First-principles data

| formula | space group | case | functional | theoretical band gap [eV] |
|---|---|---|---|---|
| Mo2SSe3 | P-3m1 | - | r2SCAN+rVV10 | 0.51 |
| α-NaOH | Cmcm | -1.5% uniaxial strain along [100], other dimensions held | HSEsol | 4.44 |